cubic NaAsF6, same cell size and shape as NaPF6 / PBEsol / mean distance to the nearest neighbour: 1.798 Å / mean distance from the As site to its 6 nearest neighbours: 1.745 Å